monoclinic CoPt3Ni4 in C2, no. 5; r²SCAN; length of lattice vector a 5.225 Å; b 14.74 Å; lattice constant c 3.627 Å; ρ_calc 14.51 g/cm^3; avg. NN distance r_NN 2.541 Å; average nearest-neighbor distance around Ni (CN = 12) 2.611 Å
trigonal Zr2NiAu3Al2 in P3m1, no. 156; EAM (force field); K_0 101 GPa
monoclinic ZrTeSe4 in P2/m, no. 10, 2D sheet, 2-layer stack; HSE06+D3; theoretical E_g^dir 1.401 eV
Pd4Ge in Cmmm, neutral Pd-on-Ge antisite, 30-atom cell, Ge-rich; PBEsol; E_form 3.7 eV
tetragonal Pt5Pd in P4/mmm, no. 123, neutral Pt monovacancy (V(Pt)) (site 3 of 3), 24 atoms per supercell; r2SCAN+SOC; density of states within about 0.4 eV of the Fermi energy 1.346 states/eV per atom
monoclinic HfTi5V2N4 in Pm, no. 6, neutral interstitial N (N(i)), 36-atom cell, chemical potentials of the pure elements; HSE06 (remark: doubtful: it includes the strain energy of another functional's geometry); E_form -2.6 eV
trigonal Rh2Pd in P-3m1, no. 164, Zn incorporated on the Pd sublattice (Zn(Pd)), 1 in every 9 substituted; r²SCAN; density of states within about 0.4 eV of the Fermi energy 1.417 states/eV per atom
rhombohedral CdAl4P4Se in R3m, no. 160, neutral Al monovacancy (V(Al)) (site 4 of 4), 40 atoms per supercell; HSE06 (remark: doubtful); net spin magnetisation per cell 0.500 Bohr magnetons; highest spin moment of any atom 0.090 Bohr magnetons
orthorhombic RuAl6 in Cmcm, no. 63, In incorporated on the Al sublattice (In(Al)) (site 3 of 3), 1 in every 24 substituted; PBEsol; substitution energy 0.7 eV
trigonal Mg4Zn4S5Te3 in P3m1, no. 156, Br incorporated on the S sublattice (Br(S)) (site 3 of 5), 1 in every 15 substituted; r²SCAN; length of lattice vector a 4.146 Å; lattice constant c 27.05 Å; average distance from the dopant site to its 4 nearest neighbors 2.777 Å; relative change in mean atomic volume 2.232 %
tetragonal Ag9Cu in P4/m, no. 83; HISS; density of states within about 0.2 eV of the Fermi energy 0.229 states/eV per atom
monoclinic Bi2Sn3As6 in Cm, no. 8; MS-PBEl; density of states within about 0.4 eV of the Fermi energy 0.293 states/eV per atom
rhombohedral RbTlI2 in R3m, no. 160, Pb incorporated on the Tl sublattice (Pb(Tl)), 1 in every 7 substituted; PBEsol+SOC (remark: doubtful); net spin magnetisation per cell 0.120 Bohr magnetons; highest spin moment of any atom 0.010 Bohr magnetons
monoclinic InHBr in C2/m, no. 12, (001) face, thickness t = 8.9 Å; PBEsol; E_vac − E_VBM 5.3 eV
tetragonal PtPdAgGa in P4mm, no. 99, Al incorporated on the Ga sublattice (Al(Ga)), 1 in every 8 substituted; r2SCAN+SOC (remark: doubtful: it includes the strain energy of another functional's geometry); substitution energy -0.9 eV
orthorhombic LuB2C in Pbam, no. 55, (100) face, thickness t = 13.3 Å; PET-MAD-S 1.6 (machine-learned potential); surface energy σ 2.8 J/m2